First-principles data

SevenNet-l3i5 (machine-learned potential) gives scandium tantalum oxide (ScTaO4) [Cmmm] a V/N of 12 Å3/atom.
DFT-PBEsol gives scandium lead tantalum oxide (ScPb2TaO6) [Amm2] (-0.5% [001] uniaxial strain) a strain energy of 0.143 meV per atom and a σ (uniaxial, tension positive) of -0.721 GPa.
PET-OMat-S (machine-learned potential) predicts that scandium niobium carbide (ScNbC2) [R-3m] (-2% (11-20) biaxial strain) has a strain energy of 14.79 meV per atom and a mean biaxial stress (tension positive) of -10.20 GPa.
r2SCAN+D3(BJ) gives a 2D sheet of SiP (in the unit cell of GeP) an ionization potential (IP) of 6.0 eV.
DFT-PBEsol predicts that rhombohedral LaAlO3 [R-3c] has a conduction-band effective mass of 0.83 m0.
DFT-PBEsol gives yttrium gallium aluminum nitride (YGaAl2N4) [P-42m] a harmonic mean of the directional hole effective masses of 1.605 m0.
DFT-r2SCAN predicts that magnesium zinc hafnium oxide (MgZnHf2O6) [R3] ((11-20) biaxial strain, ε∥ = +1%, ε⊥ = 0) has a mean biaxial stress (tension positive) of 4.036 GPa.
DFT-PBEsol gives cubic PbZrO3 a conduction-band effective mass of 0.27 m0.